Calculated properties

- Hf₂MgN₃ (space group Pnma, no. 62), (010) surface plane: RPBE RPBE adsorption energy of H -0.12 eV